crystal	symmetry	system	method	remark	isotropic component of the boron-11 hyperfine interaction [MHz]	A_dip(¹¹B) (A∥ = A_iso + 2A_dip) [MHz]
h-BN	P63/mmc	Al on B's site next to O on N's site, at the measured lattice, charge 0, spin 1/2, about Cs symmetry, nucleus: B with 3 N at 1.44 to 1.45 Å, 2.56 Å from the atom with the most spin, mean of 2 alike	HSE06	in a test radical the isotropic part was over 25% off the all-electron value	-0.66	-1.18